Calculated properties

At the HSE06 level, Hf15Te10Br2 in Cm (long dopant–dopant distance) (remark: doubtful: it includes the strain energy of another functional's geometry) shows a pair interaction energy E_int (negative values indicate attraction) of 0.008 eV. At the GGA-PBEsol level, GaRuNi3Y4 in Cm shows a formation energy of -0.5 eV atom⁻¹. According to r²SCAN+D3(BJ)-ATM, InSbS3 in C2/m has a cell volume per atom of 25 A^3/atom. At the GGA-PBEsol level, a (11-20)-oriented AgBaF6 surface in R-3m (11.3 Å thin film) shows a work function φ of 7.8 eV. At the r²SCAN level, a neutral V interstitial in VW4O12 in I4/mmm (34-atom cell) shows an electronic density of states near the Fermi level (within about 0.4 eV) of 0.313 states/eV per atom, a spin polarisation in the vicinity of the Fermi level of 27.98 %, a total magnetic moment per cell of 8.289 Bohr magnetons and a maximum site-projected spin moment of 2.360 Bohr magnetons. At the r²SCAN+D3(BJ) level, a (100)-oriented SnZn2GeAs4 surface in I-4 (5.7 Å thin film) shows a surface formation energy of 1.0 J/m². According to HISS, Ti substituting for Nb in ZrNb3O6 in R-3 (1 in 12) has a calculated maximum bandgap in the neighbourhood of the Fermi energy of 1.489 eV, a calculated occupied-unoccupied gap of 1.489 eV, a total magnetic moment per cell of 1 Bohr magnetons and a maximum site-projected spin moment of 0.412 Bohr magnetons. At the HISS level, Ni2PdFeN in P4/mmm shows a maximum site-projected spin moment of 3.068 Bohr magnetons. At the r²SCAN+D3(BJ) level, a neutral Te antisite on the Ti site in MoTiSe3Te in P3m1 (24 atoms/cell) shows an electronic density of states near the Fermi level (within about 0.4 eV) of 0.270 states/eV per atom. According to r²SCAN, a substitutional N impurity at the O site (4-fold site) in clinopyroxene MnNaGe2O6 (with 4.17% nitrogen) has a total magnetic moment per cell of 15 Bohr magnetons and a maximum site-projected spin moment of 3.497 Bohr magnetons. According to PBEsol+DMFT, a (110)-oriented InRuZrSc surface in P4mm (4.5 Å thin film) has a calculated band gap of 0.0 eV. At the vdW-DF3-opt2 level, a substitutional Ni impurity at the Al site in purple gold (Al2Au) (1 in every 16 substituted) shows an electronic density of states near the Fermi level (within about 0.4 eV) of 0.383 states/eV per atom. At the HSE06 level, a (100)-oriented PdRb2H4 surface in I4/mmm (9.0 Å thin film) shows a surface formation energy of 0.2 J/m². At the WC level, a substitutional Pd impurity at the Zn site (6-fold site) in Zn5Sr in P6/mmm (1 in every 30 substituted) (remark: doubtful: it includes the strain energy of another functional's geometry) shows an energy of substitution of -0.8 eV. According to GGA-PBEsol, Bi substituting for Si in HfPdSi in Pnma (1 in 8) has an energy of substitution of 2.6 eV. According to r²SCAN, Al2In4N5As in Cm has an electronic density of states near the Fermi level (within about 0.4 eV) of 0.066 states/eV per atom. According to BEEF-vdW, a (100)-oriented Ni2SmGe2 surface in I4/mmm (4.1 Å thin film) has a magnetization M of 1.2 Bohr magnetons per atom. According to TM, AlRu4Ta3 in P4/mmm has an electronic density of states near the Fermi level (within about 0.4 eV) of 0.593 states/eV per atom. According to r²SCAN, a substitutional Co impurity at the Ni site (site 5 of 5) in Ni12PtSb3 in P4/mmm (with 4.17% cobalt) (remark: doubtful: the cells may be in different spin or electronic states, so their differences needn't come from the stated change) has an a of 3.676 Å, a unit-cell parameter c of 14.69 Å, an average distance from the dopant site to its 12 nearest neighbors of 2.605 Å and a change in cell volume per atom of 0.479 %. According to GGA-PBEsol, a neutral Nb antisite on the Ta site (next to 4 Au, 4 Nb and 6 Ta) in AuNb2Ta3 in P4/mmm (vs. pure elements, 24 atoms/cell) has a formation energy E_f of 0.0 eV. At the GGA-PBEsol level, a substitutional Ti impurity at the In site in Ga3InAs2Sb2 in C2 (1 in every 4 substituted) (remark: doubtful: the moment doesn't fit the electron count, so bands are partly filled on this k-mesh) shows a total magnetic moment per cell of 0.889 Bohr magnetons and a maximum site-projected spin moment of 0.676 Bohr magnetons. At the r²SCAN level, a (11-20)-oriented ZnMn2C surface in R-3m (5.6 Å thin film) shows a calculated band gap of 0.0 eV. At the GGA-PBEsol level, Al3PtHf3Ge2 in P-62m (remark: without LO-TO splitting) shows a maximum zone-center phonon frequency (no LO-TO splitting) of 352 cm⁻¹. According to HSE06, GaInNAs in R3m has a calculated band gap of 0.0 eV.